First-principles data

## AgScO2(0001) [R-3m]/Si(100) [Fd-3m] heterojunction, coincidence cell 4
r²SCAN+rVV10 with HSE06 band edges results
valence offset (film less substrate): -0.922 eV
conduction offset (film less substrate): 1.48 eV

## P-6m2 GaSe(0001) on Fm-3m Cs2TeCl6(111)
r²SCAN+rVV10 results
work of separation: 0.237 J/m²
shortest distance across: 3.81 Å
interface dipole: 0.149 eV

## Ni(001)/baryte-type BaSO4(001) stack
r²SCAN+rVV10 results
spacing: 2.10 Å

## Fe5Ni6Ge (Immm, orthorhombic)
DFT-r2SCAN results
bulk modulus: 183 GPa